Computed values

| Crystal | Symmetry | Case | Method | Remark | Result |
|---|---|---|---|---|---|
| Si(100)-(2×1):H with H–Si–Si–H dimers | - | surface Si atom (bonded to H and 2 Si, and to O of the adsorbate; level with the adsorbate-free surface's top heavy atom) beside reacted AlMe2(OiPr) (inserted into a surface Si-Si bond), at a coverage of 0.85/nm² | r2SCAN on r2SCAN+rVV10 geometries | other products may be lower | ground-state partial charge on Si from Bader analysis 1.17 e; Bader charge on core-ionised Si, counting the hole's positive charge 0.39 e |
| α-quartz silica | P3_221, No. 154 | Al(Si)-H(i), q = 0 | r²SCAN | - | Si Bader charge (mean of 2 atoms, 3.9 Å from defect centre) 3.23 e |
| 4H-silicon carbide | P6_3mc, No. 186 | B(C)-N(C), 4H polytype, charge 0, on the C site with 4 Si at 1.89 Å and the C site with 4 Si at 1.88 to 1.90 Å, atom: Si with 2 C at 1.88 Å, 1 B at 1.89 Å and 1 N at 1.95 Å, 1.9 Å from the defect | r²SCAN | - | ground-state q_Bader(Si) 2.56 e; change in Si Bader charge relative to the perfect crystal -0.17 e |
| amorphous Si3N4 with 4.3 NH2 and 4.3 NH per nm² | - | Si atom (bonded to 2 H and 2 Cl, and to N of the surface) of intact adsorbed SiH2Cl2, coverage 0.86 per nm² | r2SCAN on r2SCAN+rVV10 geometries | one small patch, and a learned potential made the glass; the surface is metastable, as it has a lower form | ground-state partial charge on Si from Bader analysis 2.76 e; Bader charge on core-ionised Si, counting the hole's positive charge 2.01 e; Bader electron gain ΔN of the adsorbate in response to core ionization (overestimates the transferred charge) 0.30 |